Computed values

In3GaSe2S2 [Cm], neutral In vacancy (next to 1 Ga, 1 S and 2 Se), 24-atom cell / LDA / cell spin magnetic moment 0.982 Bohr magnetons / largest single-site spin moment (m_max) 0.257 Bohr magnetons
HgCdTl4Si2Te8 [No. 111] / optPBE-vdW (remark: doubtful: it includes the strain energy of another functional's geometry) / formation energy from the elements -0.23 eV per atom
NiPdF6 [No. 148], (11-20) facet, 9.8 Å thick film / HSE06 / surface energy 0.65 J/m^2
HgPbBaO2Br2 [No. 8], (010) facet, 4.1 Å thick film / PBEsol / electron affinity (EA) 2.81 eV
InGa4AsSb4 [Cm], neutral As-on-Ga antisite (site 4 of 4), 30-atom cell, from the pure elements / HSE06 (remark: doubtful: it includes the strain energy of another functional's geometry) / formation enthalpy 1.74 eV
GaSrN [No. 129], (110) facet, 10.7 Å thick film / HSE06 / computed bandgap 0.00 eV
In7NP6 [No. 8], Si dopant on a P site (site 3 of 3), 1/12 substitution / r2SCAN+rVV10 / substitution energy E_sub 1.98 eV
Mg2HfTiN4 [P2/m] / DD-r2SCANH / computed largest gap near E_F 1.549 eV / computed electronic gap between occupied and empty levels 1.549 eV
PdSrBa2 [No. 71] / r2SCAN+SOC (remark: doubtful) / mean Fermi velocity ⟨v_F⟩ 2.891 10⁵ m/s
Pt7Ge [No. 225], neutral Pt on the Ge site, 32-atom simulation cell / r²SCAN / average DOS within approximately ±0.4 eV of the Fermi level 1.121 states/eV per atom
L11 CuPt [No. 166] / WC / average DOS within approximately ±0.4 eV of the Fermi level 0.543 states/eV per atom
WGeAs [No. 12], (010) facet, 9.8 Å thick film / r²SCAN / ⟨d_NN⟩ 2.533 Å / separation of the film's two opposite outermost atomic planes 8.520 Å / shortest nearest-neighbor distance 2.445 Å
Cs6Sn2BiSb5 [P1] / PBEsol (remark: doubtful: it relaxed to a cell whose proportions differ from the given one's by over 8%) / V/N 43.9 Å³ per atom
Nb3W3Mo2 [Immm] / PBEsol (remark: without LO-TO splitting) / highest Γ-point phonon frequency 273 cm-1
Zr6MgN [No. 2] / vdW-DF-cx / average DOS within approximately ±0.4 eV of the Fermi level 0.988 states/eV per atom
Zr4TiZn [Cmmm] / PBEsol / average DOS within approximately ±0.4 eV of the Fermi level 1.283 states/eV per atom
BaPd2Al [R-3m], Zn substituting for Al, 1 in 8 / r²SCAN / lattice parameter along the a axis 4.397 Å / c-axis length 17.00 Å / average distance from the dopant site to its 6 nearest neighbors 2.605 Å / relative change in volume per atom -0.218 %
GaInPAs [No. 25], S dopant on a P site (next to 2 Ga and 2 In), 1/8 substitution / PBEsol+D3(BJ) (remark: doubtful: it includes the strain energy of another functional's geometry) / substitution energy E_sub -0.11 eV
wolframite-type gallium tantalate [No. 13], Sr dopant on a Ta site, 1/4 substitution / PBEsol / substitution energy E_sub 6.74 eV
In2SrI4 [No. 12], (100) facet, 6.1 Å thick film / PBEsol / surface energy 0.06 J/m^2
Pt3Ag [I4/mmm], Zn substituting for Ag, 1 in 8 / PBEsol / substitution energy E_sub -1.37 eV
Ag3Cu2Pd2 [No. 8] / r²SCAN / average DOS within approximately ±0.4 eV of the Fermi level 0.277 states/eV per atom / excess enthalpy over a mechanical mixture of C2/m Pd2Ag5 and C2/m Pd2Cu5 62.43 meV atom⁻¹
BiCaKI6 [No. 149], (11-20) facet, 3.9 Å thick film / HSE06 / surface energy 0.14 J/m^2
Hf5C4N [No. 12], (100) facet, 14.1 Å thick film / PBEsol / surface energy 4.33 J/m^2
hexagonal SnTi3, Mg dopant on a Sn site, 1/6 substitution / mBEEF / substitution energy E_sub 1.87 eV
SnTi2ZrSe8, neutral Se vacancy defect (next to 1 Sn and 2 Ti) in a sheet, 24-atom simulation cell / PBEsol (remark: doubtful) / electron affinity (EA) 5.22 eV
Zn3HgCd4Se8 [No. 8], neutral Cd vacancy defect (site 1 of 4), 32-atom cell, chemical potentials of the pure elements / PBEsol / formation enthalpy 2.93 eV
NaC [Immm], (010) surface, 8.1 Å film / HSE06 / computed bandgap 4.37 eV
ZnCd4S3Se2 [No. 8], (010) facet, 4.1 Å thick film / HSE06 / computed minimum direct band gap 3.064 eV
InScMgS4 [No. 74], Cr dopant on a Sc site, 1/4 substitution / PBEsol / cell spin magnetic moment 3 Bohr magnetons / largest single-site spin moment (m_max) 2.717 Bohr magnetons
Ge2SnSiO8 [No. 2] / WC (remark: doubtful: it includes the strain energy of another functional's geometry) / excess enthalpy over a mechanical mixture of P21/c GeSiO4 and P21/c GeSnO4 36.09 meV atom⁻¹
V4Fe5Ga [P4/mmm], (110) surface, 4.0 Å film / LDA (remark: doubtful) / magnetic moment 0.19 μB per atom